Simulation summary

We ran r²SCAN with semicore states on an In atom (bonded to 6 O at 2.02 to 2.45 Å) in a-InGaZnO4 model prepared by cooling at 3 K/ps (melt-quench model no. 7, without defects) (remark: such values missed their lab check, which had only other elements; a learned potential made the glass) and found that its QCC C_Q for In-115 is 180 MHz.